DFT results

At the r²SCAN level, a BiNiO6Te(0001) slab (P-31c, no. 163) (terminated by half a layer of Bi, with 3 O beneath, from the bulk band edges) shows an electron affinity of 4.32 eV.

At the r²SCAN level, an AsFMnSr(1 1 4) slab (P4/nmm, no. 129) (As-terminated, with Sr beneath, from the bulk band edges) shows an electron affinity of 2.48 eV.

At the r²SCAN level, a wurtz-stannite CdCu2Se4Si(1 1 0) slab (CdSe-terminated, with CuSe beneath, from the bulk band edges) shows an electron affinity of 4.01 eV.

According to HSE06, the (001) surface of RuSi2 (Cmce) (ending in half a plane of Si over Ru, from the bulk band edges) has an electron affinity of 3.38 eV.